{"compound": "211 MAX phase Zr2AlC", "method": "r2SCAN+SOC", "formation enthalpy [eV per atom]": -0.78}
{"compound": "orthorhombic Hf4N4SO", "space_group": "Cmmm", "method": "DFT-r2SCAN", "formation enthalpy [eV per atom]": -2.05}